| formula | space group | theory | E(lowest collinear) − E(spin spiral) [meV per magnetic atom] | spin rotation per unit length along the spiral propagation direction [° per nm] | spin-spiral period length 2π/q [Å] | canting angle from collinear alignment of the spin spiral's closest spins that rotate relative to each other [deg] |
|---|---|---|---|---|---|---|
| Ca3MnAsF5 | No. 186 | r2SCAN+U | 12.2 | 598 | 6 | 60 |